- HfZrO<sub>4</sub> [#11], (010)-oriented surface, 7.2-Å-thick slab: PBEsol E<sub>vac</sub> − E<sub>VBM</sub> 5.85 eV
- LaHg<sub>2</sub> [#191], with -1% equibiaxial strain applied parallel to (0001): WC density of states within about 0.4 eV of the Fermi energy 0.725 states/eV per atom
- VNbO4 [I41md], neutral Nb-on-V antisite, 36-atom cell: r2SCAN average outward movement of the atoms coordinating the defect site -0.025 Å, maximum change in position of a host atom 0.169 Å
- RhCuAl2 [P4/mmm]: PBEsol density of states within about 0.4 eV of the Fermi energy 0.315 states/eV per atom
- Ba<sub>5</sub>Al<sub>5</sub>Pb [#187]: vdW-DF-cx density of states within about 0.4 eV of the Fermi energy 0.446 states/eV per atom
- GaAlNAs [P3m1], (11-20) surface, 7.2 Å film: PBE E<sub>vac</sub> − E<sub>VBM</sub> 5.03 eV
- AlIn2Ga9N12 [Cm]: PBEsol average volume per atom 11.9 Å³/atom
- Y<sub>2</sub>Hf<sub>2</sub>ZrTi<sub>3</sub> [#42]: PW91 (remark: doubtful: it includes the strain energy of another functional's geometry) ΔE<sub>mix</sub> vs. Pmm2 YHfZr<sub>2</sub> and Pmm2 YHfTi<sub>2</sub> -13.51 meV atom⁻¹